Simulation summary

formula & system & theory & remark & result \\
\hline
niobium-doped 2H-WSe$_{2}$ (P63/mmc) at a doping concentration of 2.0×10²¹ cm⁻³ (12.5% of W sites) & layered bulk, neutral dopants in a periodic supercell, undoped r2SCAN+rVV10 lattice parameters, without SOC & TASK on r²SCAN+rVV10 geometries & the same calculation in HSE06 missed its lab check & rigid-band optical effective mass of the undoped host along the c axis at the same hole density 1.58 m₀; optical effective mass perpendicular to the c axis of the undoped host in the rigid-band approximation at the same hole concentration 0.708 m₀ \\
hydroxylated ZrO$_{2}$($\bar{1}$11) in the monoclinic phase, with 4.5 bridging OH/nm² & reaction [C2H3O2]* + Ru(tmm)(CO)3 → [C2H3O2]Ru(tmm)(CO)2* + CO (Ru(tmm)(CO)3 = tricarbonyl(trimethylenemethane)ruthenium) at a full inhibitor layer of acetic acid (bound by AcOH + OH* → C2H3O2* + H2O; 4.5 per nm²), less one molecule per cell,, 10 Pa gas pressure, 1.33 nm² cell & transition-state theory on ωB97M-V//r²SCAN+rVV10 & not checked against measurements; an unconfirmed saddle; with estimated vibrations & log10 of the surface reaction rate constant relative to the adsorbed state, k in s⁻¹, T = 250 °C -4.2 \\
the aqueous oxidation of the Si-H bond of SiHF2-H by HO2⁻ & 3 further explicit waters, etchant at 1 mol/L, an alternative to the lowest path found, multistep oxidation & ωB97M-V/C-PCM//B3LYP-D4 & this method missed its lab check; rough, as a constrained structure stands in for a saddle; probably too high, as this functional overestimates saddles with a long O-O bond & ΔG‡ at 25 °C (maximum rise in G from the reactants or any prior minimum) 86.4 kJ mol⁻¹ \\
a-InGaZnO (In:Ga:Zn = 2:1:3) & O atom (bonded to 2 In and 1 Zn; to 3 In and 1 Zn without the defect; 2.92 Å from the defect) at an O vacancy holding one H (charge -1; as H on metal; the missing O was bonded to 2 In and 2 Zn; nearest metals Zn at 1.9 Å, In at 1.9 Å, Zn at 2.3 Å, In at 2.6 Å and Zn at 3.7 Å) & r²SCAN & such values missed their lab check; a learned potential made the glass; it may ionize in a larger cell; metals trap two of the electrons, and in HSE06 such forms are almost never as stable as charge +1 & nuclear quadrupole coupling constant C_Q of ¹⁷O -4.25 MHz; electric-field-gradient (EFG) asymmetry η 0.80 \\
gas-phase ion-pair formation e⁻ + SiI(OMe)2 → Si(OMe)2⁺ + I⁻ + e⁻ & - & r²SCAN-D4//ωB97X-D3(BJ) & not checked against measurements & 0 K thermochemical limit for the reaction 6.90 eV \\
lone ruthenium (Ru) atom on free-standing pristine monolayer 1H-MoS$_{2}$, lattice stretched 6% in both in-plane directions & - & HSE06+rVV10 on r²SCAN+rVV10 geometries & not checked against measurements; may not be converged; assumes that the spin changes freely & ΔE‡ for passage through the sheet from the most stable site 1.50 eV \\
amorphous InGaZnO4 (cooled at 3 K/ps) & H atom (of a hydroxyl; nearest O at 0.971 and 1.84 Å; its O has Zn at 1.94 Å (which has 5 O), In at 2.41 Å (5 O)) at interstitial H (charge -1; as a hydroxyl; nearest metals Zn at 2.3 Å, Ga at 2.3 Å, In at 2.5 Å, Ga at 2.8 Å and In at 2.8 Å) & HSE06 on r²SCAN geometries & such values missed their lab check, which had only other elements; a learned potential made the glass; it may ionize in a larger cell; metals trap two of the electrons, and in HSE06 such forms are almost never as stable as charge +1 & ²H QCC (C_Q) 0.279 MHz; electric-field-gradient (EFG) asymmetry η 0.03 \\
L10 VRh & r²SCAN geometry & PBEsol + Boltzmann transport with a constant relaxation time & the same calculation in r2SCAN missed its lab check on Hall coefficients for a constant mean free path; the lattice has imaginary phonons at 295 K in one or more functionals & ordinary Hall effect (OHE) coefficient in a weak a-axis magnetic field at 295 K (negative for electrons) 1.48 ×10⁻¹⁰ m³/C; low-field ordinary Hall coefficient R$_{H}$ at 295 K for B ∥ c 1.19 ×10⁻¹⁰ m³/C; ordinary Hall coefficient R$_{0}$ in the weak-field limit at 295 K, averaged over directions (negative for electron-like carriers) 1.38 ×10⁻¹⁰ m³/C \\
loss of one O atom from adsorbed MoO$_{2}$ to the surface, forming MoO* and O*, on Si-terminated Mo$_{3}$Si(110) & - & RPBE//rev-vdW-DF2 & - & transition-state energy relative to the adsorbed reactant 1.32 eV \\
Si$_{28}$B$_{6}$P$_{4}$O$_{75}$ glass (a borophosphosilicate with Si, B and P in the atomic proportions 14:3:2) & reaction Si-O + NH3 → Si-NH2 + H-O of one molecule with one Si-O bond, for one representative 1.61 Å Si–O bond, attacked Si coordinated by 4 O, leaving O by 2 Si, Si–O–Si angle 139° & r²SCAN+rVV10 & the glass is a bond-switching model; other bonds change too & ZPE(products) − ZPE(free reactant molecule) − ZPE(empty glass) 0.13 eV \\
4H-silicon carbide & P-vacancy pair (P$_\text{Si}$–Va$_\text{C}$), 4H polytype, charge 0, spin 1/2, on the quasi-cubic site of C and the quasi-cubic site of Si, about Cs symmetry, nucleus: C with 4 Si at 1.88 to 1.91 Å, 4.76 Å from the atom with the most spin, mean of 2 alike & HSE06 & - & smallest-magnitude principal value of the ¹³C hyperfine tensor 30.4 MHz; ¹³C hyperfine tensor eigenvalue with the second-largest absolute value 30.6 MHz; ¹³C hyperfine tensor eigenvalue with the largest absolute value 42.9 MHz; core-polarization contribution to the ¹³C isotropic hyperfine coupling constant -3.80 MHz \\
interstitial O in amorphous In-Ga-O with an In/Ga atomic ratio of 3/1 & at a site where it rests at charge 0 as a peroxide ion, with O bonded to Ga at 2.03 Å, Ga at 2.03 Å, In at 2.22 Å, and O bonded to In at 2.25 Å, In at 2.29 Å & HISS & a learned potential made the glass; not checked against measurements, and a related check on crystals missed; one site in one model & E$_{c}$ − ε(2-/0) 1.26 eV; ε(2-/0) − E$_{v}$ 2.03 eV \\